DFT results

Crystal & Space group & Method & Elastic constant C33 [GPa] & Elastic constant C44 [GPa] & Poisson's ratio (Hill average) & Longitudinal speed of sound in a polycrystal [km/s] & Transverse speed of sound in a polycrystal [km/s] & Elastic Debye temperature [K] \\
\hline
tetragonal SnHf$_{8}$ & I4/mmm, no. 139 & PBEsol & 149.2 & 84.27 & 0.305 & 3.640 & 1.929 & 231.4 \\